- CrSb2O6 (space group P42/mnm): HSE largest spin moment on one atom 2.878 μB